{"formula": "Sc12Ni5Ga", "sg": "Immm", "xc": "DFT (r2SCAN)", "field gradient Vzz (Ga) [×10²¹ V/m²]": 3.39, "field gradient's asymmetry (Ga)": 0.66, "quadrupole coupling size (Ga) [MHz]": 14.0, "highest NQR line (Ga) [MHz]": 7.51}
{"formula": "V(CO3)2", "sg": "P21/c, #14", "xc": "r²SCAN+U", "effective density of valence states at 300 K [per cm³]": 3e+20, "distance to the next valence band of its spin [eV]": 0.01, "distance to the valence top of the other spin [eV]": 0.68}